Computed values

Calculations on SnMn5O8 (space group I-4m2) with r²SCAN+U yield a volume of 11.9 Å^3/atom. Calculations on CoYb3 (space group Pnma) with r2SCAN yield an occupation n_5d per Yb atom of 1.7, a barycentre of the filled part of the Yb 5d band referenced to the Fermi energy of -1.55 eV, an occupation n_4f per Yb atom of 13.7, a barycentre of the filled part of the Yb 4f band referenced to the Fermi energy of -0.42 eV, an occupation n_3d per Co atom of 7.9 and a barycentre of the filled part of the Co 3d band referenced to the Fermi energy of -1.70 eV. With r²SCAN+rVV10 shifted to the HSE06 gap, we obtain for CaKI2Br (space group P21/m) a long-wavelength refractive index of 1.80, an ε_∞ of 3.25, a RI at 589 nm of 1.84, a double refraction at long wavelengths of 0.026, a birefringence (λ = 589 nm) of 0.031 and an Abbe number of 28. With r2SCAN, we obtain for Pt4CoV5 (space group P4/mmm) a shear modulus of 122 GPa, a Young modulus of 306 GPa, a ν of 0.26, a mass per unit volume of 13.2 g cm⁻³, a bulk modulus of 209 GPa and a universal elastic anisotropy index of 0.88. Calculations on Ni3YBa2O7 (space group Pmmm) with r²SCAN+U yield a volume of 13.3 Å^3/atom. Calculations on Ir4Ti3Mg (space group R-3m) with r2SCAN (remark: elastically unstable) yield a mass per unit volume of 13.1 g cm⁻³. With r2SCAN, we obtain for Pt4MgY2Ge3 (space group P-4m2) an Y 4d partial density of states at the Fermi level per eV per Y atom of 0.75, a Pt 5d partial density of states at the Fermi level per eV per Pt atom of 0.58, a Ge 4s partial density of states at the Fermi level per eV per Ge atom of 0.038 and a Ge 4p partial density of states at the Fermi level per eV per Ge atom of 0.51. Calculations on Sn2Hf5C3 (space group R-3m) with r2SCAN yield a principal EFG component V_zz at the Sn site of -28.5 ×10²¹ V/m² and a Sn-site field-gradient asymmetry parameter of 0.00. Calculations on InNa2CsBr6 (space group R3) with r²SCAN+rVV10 yield a volume of 32.6 Å^3/atom. Calculations on LaCoF5 (space group C2/c) with r²SCAN+U yield a C46 of -10.2 GPa. With r2SCAN, we obtain for Zn2Ni6Fe (space group P-62m) a Drude plasma energy ħΩ_p of 5.36 eV, a v_F,rms of 4.41 ×10⁵ m/s, a ρ_0λ product of 9.05 ×10⁻¹⁶ Ω m², a lowest plasma frequency ω_p of 4.61 eV, a max. plasma freq. of 6.60 eV and a figure of merit ρλ along the optimal transport axis of 5.10 ×10⁻¹⁶ Ω m². Calculations on HfHo2Rb2S6 (space group C2/m) with r²SCAN+rVV10 yield an effective hole mass parallel to b of 0.54 mₑ, a hole mass along the a-axis of 0.58 mₑ and an out-of-plane hole effective mass (⊥ ab) of 21 mₑ. With r2SCAN, we obtain for Co2ZrSc (space group P4/mmm) an interband ε_2 at 0.5 eV of 26, an interband ε_2 at 0.75 eV of 13, an interband ε_2 at 1 eV of 8.8, an interband ε_2 at 1.25 eV of 9.2, an interband ε_2 at 1.5 eV of 15 and an interband ε_2 at 2 eV of 16. With HSE06, we obtain for ZnAgTlF6 (space group P-31c) a calculated minimum direct band gap of 2.28 eV, a bandgap calculated with spin–orbit coupling (SOC) of 2.22 eV and a calculated direct band gap with SOC of 2.22 eV. Calculations on Mo4AlTe4Se4 (space group F-43m) with r2SCAN yield an occupation n_3p per Al atom of 1.9, an occupation n_4d per Mo atom of 5.2, a molybdenum 4d band centre (filled states only, valence band top at zero) of -2.28 eV, an occupation n_5s per Te atom of 1.7, a tellurium 5s band centre (filled states only, valence band top at zero) of -11.31 eV and an occupation n_5p per Te atom of 4.3. With r²SCAN+rVV10, we obtain for Mg2BaAs2 (space group Fddd) a calculated band-gap energy of 1.16 eV. Calculations on Zn5Ga2 (space group Ibam) with r2SCAN yield a Drude plasma energy ħΩ_p of 7.63 eV, a v_F,rms of 11.6 ×10⁵ m/s, a ρ_0λ product of 10.4 ×10⁻¹⁶ Ω m², a lowest plasma frequency ω_p of 7.06 eV, a max. plasma freq. of 8.33 eV and a figure of merit ρλ along the optimal transport axis of 8.78 ×10⁻¹⁶ Ω m². Calculations on InCs3Sb2 (space group Ibam) with r²SCAN+rVV10 yield a mean atoms-in-molecules (AIM) charge on Cs of 0.69 e, a mean atoms-in-molecules (AIM) charge on In of 0.39 e and a mean atoms-in-molecules (AIM) charge on Sb of -1.23 e. With r2SCAN, we obtain for InAu6O8Cl (space group Fm-3m) a DOS at E_F with SOC of 0.27 per eV per atom. Calculations on γ-tellurium dioxide with r2SCAN yield a mean atoms-in-molecules (AIM) charge on Te of 2.44 e and a mean atoms-in-molecules (AIM) charge on O of -1.22 e. With r²SCAN+rVV10, we obtain for Bi4Ba3 (space group Fdd2) a mean atoms-in-molecules (AIM) basin volume for Ba of 30.9 Å^3 and a mean atoms-in-molecules (AIM) basin volume for Bi of 49.5 Å^3. With HSE06, we obtain for HgPF6Cl (space group C2) a calculated minimum direct band gap of 3.83 eV, a bandgap calculated with spin–orbit coupling (SOC) of 3.64 eV and a calculated direct band gap with SOC of 3.80 eV. With r²SCAN+rVV10, we obtain for GeVSe3 (space group P21/m) a Ge 4s partial density of states at the Fermi level per eV per Ge atom of 0.018, a Ge 4p partial density of states at the Fermi level per eV per Ge atom of 0.018, a V 3d partial density of states at the Fermi level per eV per V atom of 0.23 and a Se 4p partial density of states at the Fermi level per eV per Se atom of 0.048. With r2SCAN, we obtain for CrTaP (space group P-62m) a logarithmic volume derivative of the magnetic moment of 3.80 and a bulk modulus of 215 GPa.